r²SCAN run on GaNb5Si2 [#140], (213) face (remark: on (213), next to Nb) finished: r2SCAN H2* dissociation barrier = 0.13 eV, r2SCAN final-state (FS) energy of H2 split into neighbouring adsorbates = -1.61 eV
the study of a defect (r²SCAN, against HSE06's band edges) run on Hf2(CN2)N2 [P-3m1], Sb on Hf's site finished: E_f(defect) at EF = (EV + EC)/2 for the most favorable chemical potentials = 2.33 eV
r²SCAN run on CaNb2O6 [Pbcn] finished: minimum site-exchange energy of two unlike atoms = 2.40 eV
RPBE run on O3PdS [#11], (100) face finished: DFT (RPBE) adsorption energy for H* = 0.74 eV
r²SCAN run on half-Heusler LiMgP finished: shear modulus = 47 GPa, Young's modulus = 110 GPa
HSE run on O3RaTi [#160] finished: E_f = -3.10 eV atom⁻¹
r²SCAN run on Ag2CaGe2 [#139] finished: shear modulus = 33 GPa, Young's modulus = 86 GPa
r²SCAN run on B6TaZr2 [#191], (21-31) face finished: surface energy γ = 2.80 J m⁻²
r²SCAN+rVV10 run on Sb3Y3Zr2 [#193] finished: magnetic moment per atom = 0.00 μ_B/atom
r²SCAN run on FeGaV6 [#200] finished: maximum local moment m_max = 1.78 μB, magnetisation μ0M = 0.08 T, absolute value of the spin polarization at EF = 3 %, energetic preference for ferromagnetism over the lowest-lying alternative ordering = 41 meV per magnetic atom
r²SCAN run on AsLuNi4 [#65], point defect H_i finished: binding energy of a single interstitial H atom = 0.17 eV, volume occupied by a single inserted H atom = 2.8 Å³, Δμ_tot of the cell upon incorporation of a single H atom = 0.00 μB
r²SCAN, against HSE06's band edges run on β-TaON [P21/c], interstitial Ni finished: donor transition level below the conduction band minimum = 1.15 eV, deepest defect transition level, from the nearer of the VBM and CBM = 1.54 eV